{"compound": "gaseous Sn(NEtMe)3", "system": "name: tris(ethylmethylamido)tin", "method": "r²SCAN-D4//ωB97X-D3(BJ)", "remark": "not checked against measurements", "IE_v [eV]": 6.20, "E(neutral) − E(anion) with both at the neutral equilibrium geometry [eV]": 1.25, "AEA [eV]": 2.13, "anion VDE [eV]": 2.33}
{"compound": "gaseous MoBr4", "system": "name: molybdenum tetrabromide", "method": "PBE0-D3(BJ)//ωB97X-D3(BJ)", "remark": "not checked against measurements", "IE_v [eV]": 8.50, "adiabatic ionization energy [eV]": 8.41, "E(neutral) − E(anion) with both at the neutral equilibrium geometry [eV]": 2.14, "AEA [eV]": 2.80, "anion VDE [eV]": 3.37}
{"compound": "gaseous WEtF5", "system": "name: ethylpentafluorotungsten", "method": "PBE0-D3(BJ)//ωB97X-D3(BJ)", "remark": "not checked against measurements", "IE_v [eV]": 10.94, "adiabatic ionization energy [eV]": 9.56, "E(neutral) − E(anion) with both at the neutral equilibrium geometry [eV]": 2.17, "AEA [eV]": 2.65, "anion VDE [eV]": 3.26}
{"compound": "gaseous SnCl4(OMe2)", "system": "name: tetrachloro(dimethyl ether)tin", "method": "ωB97M-V//ωB97X-D3(BJ)", "remark": "not checked against measurements", "IE_v [eV]": 11.09, "adiabatic IP (cation fragments into a weakly bound complex) [eV]": 9.81, "E(neutral) − E(anion) with both at the neutral equilibrium geometry [eV]": 0.99, "adiabatic electron affinity (anion is a weakly bound complex of fragments) [eV]": 2.28, "VDE (anion optimizes to a loose complex of fragments) [eV]": 3.50}
{"compound": "gaseous MoO(OH)", "system": "name: hydroxooxomolybdenum", "method": "B2GP-PLYP-D3(BJ)//ωB97X-D3(BJ)", "remark": "not checked against measurements", "IE_v [eV]": 7.93, "adiabatic ionization energy [eV]": 7.86, "E(neutral) − E(anion) with both at the neutral equilibrium geometry [eV]": 0.88, "AEA [eV]": 0.97, "anion VDE [eV]": 0.98}
{"compound": "gaseous SiCpH3", "system": "name: (cyclopentadienyl)silane", "method": "r²SCAN-D4//ωB97X-D3(BJ)", "remark": "not checked against measurements", "IE_v [eV]": 8.33, "adiabatic ionization energy [eV]": 7.99}
{"compound": "gaseous SiF2(OH)2", "system": "name: difluorodihydroxysilane", "method": "B2GP-PLYP-D3(BJ)//ωB97X-D3(BJ)", "remark": "not checked against measurements", "IE_v [eV]": 13.13, "adiabatic ionization energy [eV]": 12.04}
{"compound": "gaseous HfMeF", "system": "name: fluoro(methyl)hafnium", "method": "ωB97M-V//ωB97X-D3(BJ)", "remark": "not checked against measurements; the spin-orbit correction may lower a closed shell slightly too much", "IE_v [eV]": 7.21, "adiabatic ionization energy [eV]": 7.00, "E(neutral) − E(anion) with both at the neutral equilibrium geometry [eV]": 0.42, "AEA [eV]": 0.51}
{"compound": "gaseous AlMeF2", "system": "name: difluoro(methyl)aluminium", "method": "PBE0-D3(BJ)//ωB97X-D3(BJ)", "IE_v [eV]": 11.81, "adiabatic ionization energy [eV]": 10.65}
{"compound": "gaseous MgEt(OH)", "system": "name: ethyl(hydroxo)magnesium", "method": "ωB97M-V//ωB97X-D3(BJ)", "remark": "not checked against measurements", "IE_v [eV]": 9.05, "adiabatic ionization energy [eV]": 8.30, "AEA [eV]": 0.09, "anion VDE [eV]": 0.54}
{"compound": "gaseous Fe(NO)2", "system": "name: dinitrosyliron", "method": "CCSD(T)//ωB97X-D3(BJ)", "remark": "not checked against measurements; not a one-electron transition, so may not be a spectrum's first strong band", "IE_v [eV]": 8.99}
{"compound": "gaseous Zr(SMe)4", "system": "name: tetrakis(methanethiolato)zirconium", "method": "r²SCAN-D4//ωB97X-D3(BJ)", "remark": "not checked against measurements", "IE_v [eV]": 8.12, "adiabatic ionization energy [eV]": 7.85, "E(neutral) − E(anion) with both at the neutral equilibrium geometry [eV]": 0.68, "AEA [eV]": 1.23, "anion VDE [eV]": 1.43}
{"compound": "gaseous Cr(acac)3", "system": "name: tris(acetylacetonato)chromium", "method": "r²SCAN-D4//ωB97X-D3(BJ)", "remark": "not checked against measurements", "IE_v [eV]": 7.01, "E(neutral) − E(anion) with both at the neutral equilibrium geometry [eV]": 0.63}
{"compound": "gaseous Rh(SiH3)(CO)", "system": "name: carbonyl(silyl)rhodium", "method": "ωB97M-V//ωB97X-D3(BJ)", "remark": "not checked against measurements", "IE_v [eV]": 8.06, "adiabatic ionization energy [eV]": 7.61, "E(neutral) − E(anion) with both at the neutral equilibrium geometry [eV]": 0.57, "AEA [eV]": 1.46, "anion VDE [eV]": 2.74}
{"compound": "gaseous C6H6", "system": "name: benzene", "method": "PBE0-D3(BJ)//ωB97X-D3(BJ)", "IE_v [eV]": 9.27, "adiabatic ionization energy [eV]": 9.06}
{"compound": "gaseous Co(CO)3", "system": "name: tricarbonylcobalt", "method": "PBE0-D3(BJ)//ωB97X-D3(BJ)", "IE_v [eV]": 7.93, "adiabatic ionization energy [eV]": 7.21}